Calculated properties

missing O atom near the interface of an Al₂SiO₅ film on GaN(0001), 1.1 Å into the amorphous Al2SiO5 from interface 2, the N face, (000-1), of GaN against Al2SiO5, total charge 0, reaction: among the atoms of the O vacancy + H2, a step that breaks Al-Si and H-H and forms Al-H, Al-H, Al-H, O-Si and Si-H by DFT-HSE06 (remark: one path at one site in one model; a more direct path may be much lower; not checked against measurements) => forward barrier 1.89 eV, reverse barrier 2.10 eV
an N vacancy near the interface of HfO2 on GaN(0001), 1.5 Å into the GaN from interface 1, the Ga face, (0001), of GaN against HfO2, total charge +2, reaction: H in the N vacancy → the vacancy + H on a nearby anion by HISS (remark: one path at one site in one model; an end point may not be fully relaxed; the path dips below its start; the reactants have a lower arrangement; not checked against measurements) => forward barrier 2.26 eV